Calculated properties

BEEF-vdW run on AlGa4Cu (No. 140), In substituting for Al, 1 out of 4 finished: electronic density of states near the Fermi level (within about 0.4 eV) = 0.319 states/eV per atom
hybrid DFT (HSE06) run on Sn2AuNi2 (No. 156) finished: electronic density of states near the Fermi level (within about 0.4 eV) = 0.284 states/eV per atom
hybrid DFT (HSE06) run on CuBSe2 (No. 12), Bi substituting for Se (4-fold site), 1 out of 16 finished: electronic density of states near the Fermi level (within about 0.4 eV) = 0.209 states/eV per atom
hybrid DFT (HSE06) run on AgZrHf2N (No. 123), neutral antisite Hf on the Zr sublattice, 30 atoms per supercell finished: electronic density of states near the Fermi level (within about 0.4 eV) = 0.365 states/eV per atom